DFT results

We ran rev-vdW-DF2 on orthorhombic K3RbPd2H4 (No. 38) (remark: doubtful: it includes the strain energy of another functional's geometry) and found that its energy of mixing from Rb2PdH2 and K2PdH2 in the I4/mmm structure is 4.496 meV/atom.
We ran HSE06 on orthorhombic KRbPdH2 (No. 63) (remark: doubtful: it includes the strain energy of another functional's geometry) and found that its energy of mixing from Rb2PdH2 and K2PdH2 in the I4/mmm structure is 4.103 meV/atom.